compound	system	theory	remark	result
Hf0.5Zr0.5O2:Yb (6.25 cat%) in the monoclinic P21/c phase with compensating V_O on 1.56% of sites	0 GPa, Hf15Zr15Yb2O63 quasirandom supercell, single configuration	r2SCAN+rVV10	not checked against measurements	ΔE relative to the polar Pca2_1 phase -31.0 meV per formula unit
bare AlN(0001)-2×2 surface with Al adatoms	reaction GeH4(g) → GeH3* + H* (dissociative adsorption; GeH3 goes to the Al rest atom and H to the Al adatom) at an adatom and the nearest rest atom (bare Al and bare Al), 1.00 nm² supercell	ωB97M-V//r2SCAN+rVV10	r2SCAN+rVV10 missed its lab check on barriers; one fragment hasn't reached its own site; other bonds change too; the product isn't quite the equation's	backward reaction barrier 1.36 eV
the gas-phase dissociation Si(allyl)Me3 → SiMe3 + allyl	-	r2SCAN-D4//ωB97X-D3(BJ)	not checked against measurements	D_0 2.89 eV
Cu on Ga's site with added H near the interface of amorphous Al2O3 on amorphous InGaZnO4	1.9 Å into the amorphous InGaZnO4 from interface 1	TASK	one site in one model; a metastable level in HSE06; the glass itself may hold the carrier; includes a wider rearrangement of the stack; its depth differs with its charge; the same calculation in HSE06 missed its lab check	(+3/+2) charge transition level above the VBM of amorphous InGaZnO4 0.45 eV
gas-phase ligand-exchange pathway from Ni(acac)2 + AlH3 to NiH(acac) + AlH2(acac)	acac: acetylacetonate	PBE0-D3(BJ)//ωB97X-D3(BJ)	not checked against measurements; a ground state's spin is unsure	ΔH_rxn at 298 K -87.6 kJ/mol
Al(N(CH3)2)2F adsorbed on the Al-terminated γ-TiAl(110) surface	-	r2SCAN+rVV10//rev-vdW-DF2	the same calculation in rev-vdW-DF2 missed its lab check on binding energies; the slab's lower magnetic state isn't used	harmonic ΔG_ads at 200 °C, 10 Pa -1.62 eV; harmonic ΔG_ads at 300 °C, 10 Pa -1.30 eV; harmonic ΔG_ads at 400 °C, 10 Pa -0.98 eV
SiH2OCH(CH3)2 adsorbed on C54-TiSi2(111) with Si termination	-	RPBE//rev-vdW-DF2	the same calculation in rev-vdW-DF2 missed its lab check	formation energy relative to CH4(g), H2O(g), SiH4(g) and H2(g) 2.01 eV
surface reaction Ni(acac)2(ads) + O(ads) → Ni(CH3C(O)CHC(CH2)O)(acac)(ads) + OH(ads) on Ni(111)	acac: acetylacetonate	r2SCAN+rVV10//rev-vdW-DF2	the same calculation in rev-vdW-DF2 missed its lab check; its magnetic state may differ from rev-vdW-DF2's; the barrier may be too low, as DFT didn't follow the whole path	transition-state energy relative to the separately adsorbed reactants 0.44 eV